Simulation summary

1. MgIr2Si (Fm-3m): DFT (PBEsol) calculated band gap Eg 0.00 eV
2. monoclinic ordered SnS0.6Se1.4 (#8): PBEsol+D3(BJ) calculated band gap Eg 0.50 eV